DFT results

formula  space group  system  method  remark  average change in boron 1s binding energy from its perfect-crystal value for 2 atoms 2.0 Å from the defect center (initial-state approximation) [eV]  initial-state B 1s core-level binding-energy shift relative to the perfect crystal (single atom 2.7 Å from the defect center, lower value of the 2 inequivalent sites at that distance) [eV]  initial-state B 1s core-level binding energy shift relative to the pristine crystal for an atom 2.7 Å from the defect center (higher value of 2 inequivalent site types at that distance) [eV]  mean B 1s BE shift vs. defect-free bulk in the initial-state approximation (2 atoms 3.3 Å from the defect centre, lower-valued of 2 groups at this distance) [eV]  B 1s BE(defective) − BE(pristine), initial state only, 2-atom mean for the higher-valued of 2 kinds of site at 3.3 Å from the defect centre [eV]
h-BN  P63/mmc  complex formed by Al at the B position and O at the N position (Al_B–O_N), at the experimental lattice parameters, charge state +1  r2SCAN  such values missed their lab check, which had only other elements  2.17  0.60  1.58  0.45  1.53